First-principles data

compound & space group & functional & result \\
\hline
C15H9F5N2O2SSe & No. 2 & r2SCAN+rVV10 & nearest-neighbour C–H distance 1.08 Å; nearest-neighbour O–N distance 1.23 Å; nearest-neighbour C–N distance 1.30 Å; closest C–C contact distance 1.37 Å; nearest-neighbour S–F distance 1.60 Å; nearest-neighbour C–Se distance 1.84 Å \\
Y3Cu4B4C3 & I4/mmm & r²SCAN & nearest-neighbour B–C distance 1.45 Å; nearest-neighbour Cu–B distance 2.18 Å; nearest-neighbour Y–C distance 2.43 Å \\
KTl2ZnF5 & Immm & r²SCAN & nearest-neighbour Zn–F distance 1.99 Å; nearest-neighbour Tl–F distance 2.75 Å; nearest-neighbour K–F distance 2.93 Å \\
C14H20ClIrN2S & No. 2 & r2SCAN+rVV10 & nearest-neighbour N–H distance 1.04 Å; nearest-neighbour H–C distance 1.08 Å; nearest-neighbour N–C distance 1.33 Å; nearest-neighbour C–S distance 1.72 Å; nearest-neighbour H–Cl distance 2.00 Å; nearest-neighbour Ir–C distance 2.11 Å \\